Computed values

| Compound | Space group | System | Theory | Remark | Result |
|---|---|---|---|---|---|
| trimolybdenum silicide (Mo3Si) | No. 223 | Ti substitutional on Mo | r2SCAN | not checked against measurements | solution energy of Ti relative to bulk Ti and bulk Mo -0.94 eV |
| amorphous In-Ga-Zn oxide (In:Ga:Zn = 2:3:1) | - | Ga atom (bonded to 4 O at 1.84 to 1.90 Å), defect-free, quenched sample 5 | r2SCAN with semicore states | such values missed their lab check; a learned potential made the glass | ⁷¹Ga quadrupole coupling constant (C_Q) -16.6 MHz |